Computed values

PBEsol gives Co2Al3 (I4/mmm) a bulk elastic modulus of 160 GPa.